## Sc8GeTe12 (space group P-3m1)
r2SCAN+rVV10 results
total magnetic moment per atom: 0.00 Bohr magnetons per atom

## FNSi (space group R3m, #160)
r2SCAN+rVV10 results
total magnetic moment per atom: 0.00 Bohr magnetons per atom

## N20Sc4Ti15W (space group P4/m, #83)
r²SCAN results
total magnetic moment per atom: 0.00 Bohr magnetons per atom

## Ca3F16Mg5 (space group P2/c, #13)
r2SCAN+rVV10 results
total magnetic moment per atom: 0.00 Bohr magnetons per atom

## ScTiAsP (space group P4/nmm)
r2SCAN+rVV10 results
total magnetic moment per atom: 0.00 Bohr magnetons per atom

## Ca11Al14O32 (space group C2)
r²SCAN results
total magnetic moment per atom: 0.00 Bohr magnetons per atom

## SrTe2Tl2 (space group R-3m, #166)
rev-vdW-DF2 results
total magnetic moment per atom: 0.00 Bohr magnetons per atom

## Cs3Mg2Sb3Zn (space group Pmmn, #59)
HSE06+D3 results
total magnetic moment per atom: 0.00 Bohr magnetons per atom